DFT results

Within AM05, Sc2Cu6Ge (C2/m) (-1.5% uniaxial strain along [100]) is found to have an average DOS within approximately ±0.2 eV of the Fermi level of 0.513 states/eV per atom.
NaGaBi (C2/m) (+3.6% shear strain between [100] and [010]) was studied in DFT-HSE06, where its average DOS within approximately ±0.2 eV of the Fermi level equals 0.042 states/eV per atom.